Calculated properties

Crystal & Theory & Remark & log10 of the high-pressure-limit rate constant (cm³ molecule⁻¹ s⁻¹) at 100 °C & log10 of the high-pressure-limit rate constant (cm³ molecule⁻¹ s⁻¹) at 200 °C & log10 of the high-pressure-limit rate constant (cm³ molecule⁻¹ s⁻¹) at 300 °C & log10 of the high-pressure-limit rate constant (cm³ molecule⁻¹ s⁻¹) at 400 °C \\
\hline
the gas-phase protolysis PtHCl(CO)2 + H2 → PtH2(CO)2 + HCl & transition-state theory with Eckart tunneling on CCSD(T)//ωB97X-D3(BJ) & the same calculation in ωB97M-V missed its lab check on rates; its basis overbinds saddles with such heavy atoms, so the barrier is probably too low & -29.9 & -26.1 & -23.7 & -21.9 \\
gas-phase conversion of RuOF$_4$ to RuO(SiHCl$_2$)F$_3$ via silylation by SiH$_2$Cl$_2$ with release of HF & transition-state theory with Eckart tunneling on r²SCAN-D4//ωB97X-D3(BJ) & not checked against measurements & -29.5 & -26.4 & -24.3 & -22.8 \\